Sr2IrIn2As3 (space group P-6m2) by DFT-r2SCAN -> bulk modulus 65 GPa
Ir5Al3 (space group P4/mmm), (104) surface by DFT-r2SCAN -> surface formation energy 1.93 J/m2
SnGe₃Te₄ (space group R3m) by r²SCAN+rVV10 -> atomic volume 28.8 A^3/atom
Be2PdSe2S (space group P-4m2) by DFT-r2SCAN -> net spin moment 0.00 μB per atom
LiTaO2 (space group P63/mmc), temperature: 300, mass of: Li, mass: 1.0 by Boltzmann equation in r²SCAN, with Li's mass set to 1 -> relative coherence contribution to the lattice thermal conductivity at 300 K (BTE, r2SCAN, one element's mass changed) 0.12 %, Γ_4ph/Γ_total of heat-carrying phonons at 300 K (r2SCAN, BTE, mass of one element changed) 4.0 %, phonon mean free path at 50% cumulative lattice thermal conductivity at 300 K (BTE, r2SCAN, one element's mass changed) 101.2 nm, lattice thermal conductivity along the a axis at 300 K from the Boltzmann transport equation in r2SCAN with the atomic mass of one element changed 102.27 W/m·K, κl,b (300 K, BTE, r2SCAN, mass substitution on one element) 102.27 W/m·K, c-axis lattice thermal conductivity at 300 K from the Boltzmann transport equation in r2SCAN with the atomic mass of one element altered 13.03 W/m·K
Ti3InO (space group Pm-3m) by DFT-r2SCAN -> theoretical VBM–CBM gap 0.00 eV
silver manganese fluoride (AgMnF₆) (space group P1̄) by r²SCAN+U -> atomic volume 12.7 A^3/atom
tungsten molybdenum sulfide (WMoS₄) (space group P6̄m2), temperature: 300 by Boltzmann equation in r²SCAN+rVV10 -> direction-averaged lattice thermal conductivity κL at 300 K from dispersion-corrected r2SCAN 95.1 W/m·K, r2SCAN BTE phonon thermal conductivity κph in the direction of poorest heat conduction at 300 K 1.75 W/m·K, ratio of κL in the most conductive direction to that in the least conductive at 300 K (Boltzmann transport, r²SCAN) 81.05, average relative linewidth ⟨Γ/ω⟩ at 300 K from the r2SCAN phonon Boltzmann equation 0.17 %, ratio of coherence conductivity κc to total lattice thermal conductivity κL at 300 K (BTE with the r2SCAN functional) 0.04 %
gallium tin sulfide (GaSnS₃) (space group P3̄m1), carriers: electrons, per-atom: 0.05 by DFT-r2SCAN -> SC transition temperature (r2SCAN, electron-doped, 0.05 e⁻/atom) 3.4 K, r2SCAN superconducting transition temperature from anisotropic theory with 0.05 added electrons per atom 3.4 K, electron-phonon coupling strength calculated with r2SCAN for 0.05 added electrons per atom 0.54, logarithmic average phonon frequency ω_log at a doping of 0.05 electrons per atom in r2SCAN 20.5 meV
Hf₄ReOsRh₂ intermetallic (space group P4/mmm) by Meep, on r²SCAN -> dense-line contrast of the mask 94.1 %, reticle-induced offset in best focus between two pitches 6.2 nm
Cu5S2Cl3 (space group Cm) by DFT-r2SCAN -> net spin moment 0.00 μB per atom
Sr₂IrAl intermetallic (space group R3m), (0001)-oriented surface by r²SCAN+rVV10 -> surface formation energy 0.36 J/m2
platinum titanium oxide (Pt₃TiO₈) (space group Pmc2₁), temperature: 300, grain: 50, mass of: Ti, mass: 195.0 by Boltzmann equation in PET-MAD, on a structure that the potential relaxed and DFT didn't, with Ti's mass set to 195 -> mean LTC at 300 K and 50 nm grain size from BTE calculations with a machine-learned force field after changing the mass of one element 7.49 W/m·K
bismuth niobium oxide (Bi₃NbO₇) (space group P1̄) by r²SCANh -> theoretical VBM–CBM gap 3.49 eV
Hg2PoSe (space group I-42d) by r²SCAN+rVV10 -> atomic volume 33.2 A^3/atom
osmium beryllium germanide (OsBeGe) (space group P4/nmm) by DFT-HSE06 -> theoretical Eg^dir 0.94 eV, theoretical SOC-corrected band gap 0.50 eV
titanium ruthenium beryllium silicide (Ti₂Ru₄BeSi) (space group I4₁/amd) by DFT-r2SCAN -> net spin moment 0.00 μB per atom
cesium potassium antimonide (Cs₂KSb) (space group P6₃/mmc), temperature: 300, bands: hse06, carriers: holes, doping: 19 by AMSET without the carriers' screening of phonons (r²SCAN's bands fitted to HSE06's, with spin-orbit coupling) -> AMSET thermopower at 300 K for 10¹⁹ cm⁻³ hole doping 447 μV/K, (S²σ)_max for hole doping (AMSET, T = 300 K) 2.0 μW/(cm K²), peak thermoelectric power factor (PF) for holes along the most favorable axis calculated with AMSET at 300 K 3.1 μW/(cm K²), AMSET p-type PF_best/PF_worst at 300 K and the optimal doping for the best axis 2.4, peak p-type ZT at 300 K with an assumed lattice thermal conductivity 0.06
thulium magnesium sulfide (Tm₅Mg₂S₈) (space group I4/mmm) by DFT-r2SCAN -> smallest principal value of ħω_p 4.05 eV, Ep,mid/Ep,max of the three principal plasma energies 1, solar absorption efficiency of a flat surface 50 %, visible light transmittance of a film 200 nm thick 17 %, −ε′/ε″ (555 nm) 0.00, spectral reflectance at 555 nm 5 %
yttrium oxide fluoride(211) surface (space group P4̄) by DFT-r2SCAN (remark: perhaps lowered by a distortion) -> surface formation energy 1.01 J/m2
hafnium tin oxide (HfSnO₄) (space group Pmmm) by DFT-HSE06 -> theoretical VBM–CBM gap 3.80 eV
YTe2 (space group C2/m) by DFT-r2SCAN -> net spin moment 0.00 μB per atom
PbB6 (space group Pm-3m) by r²SCAN with spin-orbit coupling -> E_inv (r2SCAN, negative for inverted bands) 1.52 eV
NiS₂O₆F₂ (space group P3̄) by r²SCAN+U+rVV10 (remark: the magnetic order is undecided) -> net spin moment 0.18 μB per atom
WURb₂Sb₂O₁₂ (space group Pmc2₁), temperature: 300 by DFT-r2SCAN -> c-axis κ_lat at 300 K from first-principles Boltzmann transport (r²SCAN) 1.02 W/m·K
NiCu₃Ga₄Al₄ intermetallic (space group R3̄m) by DFT-r2SCAN -> width of the spectral range with hyperbolic behavior 0.00 eV, chroma in the L*a*b* color space 21, CIELAB lightness 75, color coordinate a* 17, CIE 1976 colour parameter b* -12, smallest principal value of ħω_p 7.11 eV
MoBO₃ (space group R3̄c), temperature: 300, mass of: Mo, mass: 45.0 by Boltzmann equation in r²SCAN+U, with Mo's mass set to 45 (remark: without scattering by spins) -> lattice thermal conductivity along the b axis at 300 K (BTE, r2SCAN+U) with the atomic mass of one element modified 44.46 W/m·K, r²SCAN+U Boltzmann transport lattice thermal conductivity κ_lat along c at 300 K with one element assigned a different mass 41.60 W/m·K
rhodium(IV) oxide (space group I4/m) by r²SCAN+rVV10 -> density 5.85 g/cm^3, formation energy with respect to competing phases 125 meV/atom, E_coh per atom 4.72 eV per atom, density of states at the Fermi level 0.33 per eV per atom [observed: RhO2 (P42/mnm): density = 7.19 g/cm³]
beryllium orthosilicate (space group Pmn2₁) by DFT-r2SCAN -> density 2.99 g/cm^3, formation energy with respect to competing phases 77 meV/atom, E_coh per atom 6.31 eV per atom [observed: Be2SiO4 (phenakite, R-3): density = 2.95 g/cm³ (from specific gravity)]
Re₈OsPt intermetallic (space group Pm) by time-dependent r²SCAN -> energy of the dominant peak in the electron energy-loss spectrum from time-dependent DFT 29.2 eV
scandium oxide (Sc₅O₆) (space group C2/m) by linear response in r²SCAN -> electron-phonon coupling parameter λel-ph 0.60
NbW₃ intermetallic (space group Immm), (114)-oriented surface by DFT-r2SCAN -> surface formation energy 3.55 J/m2